DFT results

Formula & Case & Method & Remark & Result \\
\hline
W at the coincidence-site interface formed by Ru(0001) and low (α) quartz SiO$_{2}$(0001) with O termination & substituting at the Ru site of greatest compression, areal density one solute per 0.82 nm², 13:4 cell matching, rotation angle 13.9°, SiO$_{2}$ in-plane strains of -0.9% and -0.9% & r2SCAN & not checked against measurements; an idealized interface, with no sites tried inside the SiO2 & segregation energy ΔE$_{seg}$ from a bulk Ru substitutional site (negative if bound) -0.84 eV \\
P at the Ru(0001)/β-Si$_{3}$N$_{4}$(0001) coincidence interface & one solute atom per 1.58 nm², with Si$_{3}$N$_{4}$ strained 2.6% and 2.6% to fit a 25:3 surface-cell match at 30° rotation & RPBE & not checked against measurements; an idealized interface, with no sites tried inside the Si3N4 & ΔE$_{seg}$ for the most stable segregation site, bulk Ru substitutional reference (negative = attractive) -1.84 eV \\
S solute at the Σ7(21$\bar{3}$0)[0001] STGB in hcp Ru & A = 0.61 nm² per solute & RPBE & the same calculation in r2SCAN missed its lab check & ΔE$_{seg}$ for the most stable segregation site, bulk Ru substitutional reference (negative = attractive) -2.24 eV \\
Ti at the coincidence interface of Ru(0001) with N-terminated wurtzite AlN(000-1) & substituting on the most compressed Ru site, one solute atom per 0.76 nm², matched at 4:3 surface cells, rotated by 30°, AlN strained by 0.5% and 0.5% & r2SCAN & not checked against measurements; an idealized interface, with no sites tried inside the AlN & segregation energy ΔE$_{seg}$ from a bulk Ru substitutional site (negative if bound) -0.13 eV \\
Ti at the coincidence interface of Ru(0001) with Ti(0001) & substituting on the most open Ru site, one solute atom per 1.01 nm², matched at 16:13 surface cells, rotated by 13.9°, Ti strained by 2.2% and 2.2% & r2SCAN & not checked against measurements; an idealized interface, with no sites tried inside the Ti & segregation energy ΔE$_{seg}$ from a bulk Ru substitutional site (negative if bound) 0.32 eV \\
P at the coincidence interface of Ru(0001) with N-terminated TiN(111) & substituting on the most compressed Ru site, one solute atom per 1.01 nm², matched at 16:13 surface cells, rotated by 13.9°, TiN strained by 0.3% and 0.3% & r2SCAN & not checked against measurements; an idealized interface, with no sites tried inside the TiN & segregation energy ΔE$_{seg}$ from a bulk Ru substitutional site (negative if bound) -0.72 eV \\
W at the coincidence-site interface formed by Ru(0001) and 3C-SiC(111) with Si termination & substituting on the most open Ru site, one solute atom per 0.76 nm², matched at 4:3 surface cells, rotated by 30°, SiC strained by 1.4% and 1.4% & r2SCAN & not checked against measurements; an idealized interface, with no sites tried inside the SiC & segregation energy ΔE$_{seg}$ from a bulk Ru substitutional site (negative if bound) -0.32 eV \\